Calculated properties

* C1 Hf2 N2 Zr1 in No. 164, neutral point defect Vac_C, 24 atoms/cell: GGA-PBE DOS near E_F (about ±0.4 eV) 0.298 states/eV per atom
* CoNi2Al3 in P4/mmm, (110) surface, 4.0 Å film: PET-OMAD-S (machine-learned potential) surface energy per unit area 1.97 J/m²
* (11-20) Co1 Pt1 Si4 surface in No. 166, 7.8 Å thick: r²SCAN DOS near E_F (about ±0.2 eV) 0.390 states/eV per atom
* 2H-TaS2 in P63/mmc, sheet, 1 layer: DFT-LDA (remark: doubtful: it includes the strain energy of another functional's geometry) formation enthalpy -1.16 eV per atom
* (100) Cd1 Pt2 Sr2 surface in No. 71, 9.1 Å thick: GGA-PBE (remark: doubtful: it includes the strain energy of another functional's geometry) surface energy per unit area 0.72 J/m²
* (110) Fe1 Ni1 surface in No. 129, 5.3 Å thick: GGA-PBE DOS near E_F (about ±0.2 eV) 1.165 states/eV per atom, maximum spin magnetic moment on a single atom 2.913 μ_B
* Cd1 S1 in No. 164, point defect Sb_Cd, 1 out of 18: PBE+D3(BJ) (remark: doubtful) total magnetic moment per cell 0.001 μ_B, maximum spin magnetic moment on a single atom 0.000 μ_B
* Sr2AsH in P4/mmm, neutral Sr vacancy, 32-atom cell: GGA-PBEsol average outward relaxation of the first-neighbor shell around the defect 0.168 Å, maximum displacement of a host atom from its unrelaxed position 0.302 Å
* Ba2N in R-3m, (11-20) surface, 9.8 Å film: r²SCAN work function φ 2.15 eV
* Ag1 W3 in No. 10, neutral point defect Vac_Ag, supercell size: 24 atoms, chemical potential limit: Ag-rich: GGA-PBEsol (remark: doubtful: it includes the strain energy of another functional's geometry) defect formation energy 1.65 eV
* In1 Te1 in No. 194, point defect P_Te, 1 out of 16: r²SCAN+D3(BJ) (remark: doubtful) substitution energy 1.23 eV
* ordered Mg0.5Zn0.5Te in No. 160: PW91 (remark: doubtful: it includes the strain energy of another functional's geometry) formation enthalpy -0.66 eV per atom